Calculations on inverse perovskite La3InN with PET-OMat-S (machine-learned potential) yield a formation enthalpy of -0.91 eV/atom.
With DFT-PBEsol, we obtain for HfVO4 in P21212 a formation enthalpy of -3.00 eV/atom.
With AM05, we obtain for Sn2GeTe3 in #164 a formation enthalpy of -0.23 eV/atom.
With DFT-PBEsol, we obtain for SnSiGe2 in #156 (P3m1 chemical order, 17% hetero-pairs) a formation enthalpy of 0.08 eV/atom.
With DFT-PBE, we obtain for Ag4V2O7 (silver pyrovanadate) in #164 a formation enthalpy of -1.15 eV/atom.
With DFT-PBEsol, we obtain for Sc2V2GeSi in P4mm a formation enthalpy of -0.67 eV/atom.
With rev-vdW-DF2, we obtain for TiTaNb2N4 in #156 (remark: doubtful: it includes the strain energy of another functional's geometry) a formation enthalpy of -1.42 eV/atom.
With PET-MAD-S 1.6+D3(BJ) (machine-learned potential), we obtain for PbZnSnSe4 in I-4 a formation enthalpy of -0.48 eV/atom.
Calculations on PtNiSi in F-43m with DFT-PBE yield a formation enthalpy of -0.19 eV/atom.
With DFT-PBE, we obtain for SnGeSb4Te8 in P2/m a formation enthalpy of -0.02 eV/atom.
With DFT-PBEsol, we obtain for In2GaAlSe6 in Cm a formation enthalpy of -0.51 eV/atom.
Calculations on InMnF4 in #215 with DFT-PBE (remark: not the ground state) yield a formation enthalpy of -2.09 eV/atom.